Simulation summary

O vacancy in TiN(001)/a-Al<sub>2</sub>O<sub>3</sub>/TiN(001), 2.2 Å from the outermost electrode layer at interface 1, site with 3 Al + 1 Ti nearest neighbours, areal density 8.6×10¹³ cm⁻²
functional: hybrid DFT (HSE06)
remark: one site in one model; includes a wider rearrangement of the stack; not checked against measurements
scavenging energy to move this site's O into the electrode (negative if favourable), on an inner site of the electrode's N, which is pushed towards the interface or into it: 6.21 eV